DFT results

Task: estimate the r²SCAN+D3(BJ) result for an iodine dopant on a tellurium site (I_Te) in trigonal C2As2Te (#164) (substitution level 1/7) (remark: doubtful).
Answer: energy of substitution 0.76 eV

Q: What does r2SCAN give for a lanthanum dopant on a thorium site (La_Th) in cubic ThSc3As4 (#221) (substitution level 1/4) (remark: doubtful)?
A: The energy of substitution is -0.10 eV.

Q: What does rev-vdW-DF2 give for Sn substituting for Pb in alpha-PbO (P4/nmm) (1 in 16)?
A: The energy of substitution is -0.50 eV.

Q: What does r2SCAN give for V substituting for Ti in Ti2CGe MAX phase (P63/mmc) (1 in 16) (remark: doubtful: it includes the strain energy of another functional's geometry)?
A: The energy of substitution is 0.77 eV.

Q: What does LDA give for As substituting for Se (next to 3 Ge) in SnGeSe2 (Pmn21) (1 in 16)?
A: The energy of substitution is 1.12 eV.

Task: estimate the LDA result for a bromine dopant on a selenium site (Br_Se) (next to 3 Ga) in trigonal ordered In0.75Ga0.25Te0.5Se0.5 (#156) (substitution level 1/8) (remark: doubtful: it includes the strain energy of another functional's geometry).
Answer: energy of substitution 0.15 eV

Q: What does PBE+D3(BJ) give for an oxygen dopant on a sulfur site (O_S) (site 3 of 3) in monoclinic ordered Hf0.5Zr0.5Se1.5S1.5 (#6) (substitution level 1/12) (remark: doubtful)?
A: The energy of substitution is -1.12 eV.

Q: What does PET-OMAD-S (machine-learned potential) give for a boron dopant on a silicon site (B_Si) (site 3 of 3) in monoclinic ordered Sn0.125Si0.375Ge0.5 (#5) (substitution level 1/12)?
A: The energy of substitution is 0.55 eV.

Task: estimate the r2SCAN result for Zn substituting for In in InAlN2 (R3m) (1 in 7).
Answer: energy of substitution 0.91 eV

Task: estimate the PBEsol result for an antimony dopant on a tin site (Sb_Sn) in tetragonal ordered Si0.5Ge0.25Sn0.25 (#115) (doped at 1 in 8, biaxially strained by +2% in the (001) plane).
Answer: energy of substitution 0.55 eV

Task: estimate the PET-OMat-S (machine-learned potential) result for a tin dopant on an indium site (Sn_In) in CuPt-ordered In0.5Ga0.5Sb (#160) (substitution level 1/7).
Answer: energy of substitution 0.34 eV

Task: estimate the PBE result for a cobalt dopant on a palladium site (Co_Pd) in monoclinic ZrTi2PdSi4 (#6) (substitution level 1/4).
Answer: energy of substitution 0.12 eV